Calculated properties

| Compound | Case | Method | Remark | Substitution energy E_sub [eV] |
|---|---|---|---|---|
| Pt (platinum) | Ag_Pt, 1/27 substitution | SCAN | doubtful: it includes the strain energy of another functional's geometry | 0.11 |